DFT results

monoclinic NaLiCoAlO4 [Cm] by GGA-PBEsol → Na–neighbour distance averaged over the 6 closest atoms 2.246 Å, Li–neighbour distance averaged over the 6 closest atoms 2.200 Å